DFT results

Formula & Symmetry & Functional & Remark & Bulk elastic modulus [GPa] \\
\hline
lanthanum yttrium hafnium oxide (LaY2HfO) & P4/mmm, #123 & PBEsol & - & 80 \\
KPS2 & P-3m1, #164 & LDA & - & 58 \\
magnesium cadmium aluminum oxide (MgCdAl4O8) & F-43m, #216 & PBEsol & - & 190 \\
TaRuNiCu & I-4m2 & PBEsol & - & 242 \\
Ca3Zn3Bi2SbH3 & R3, #146 & PBEsol & - & 48 \\
In6PAs5 & C222, #21 & PBEsol & - & 57 \\
Mg-Ni-Cu compound MgNi2Cu3 & P6/mmm, #191 & PET-OMat-S (machine-learned potential) & - & 120 \\
CsAlTe2 & C2 & r2SCAN & doubtful & 6 \\
AgPt3Cu2Al2 & Fmmm & PET-MAD-S 1.6 (machine-learned potential) & - & 168 \\
SiSe2 & I-42d & r2SCAN & - & 25 \\
Mn3Fe2NiAl6 & Cmmm & PBEsol & - & 167 \\
Ti-Cr-Ru-Ir compound TiCrRu5Ir & Amm2, #38 & PET-OMat-S (machine-learned potential) & - & 247 \\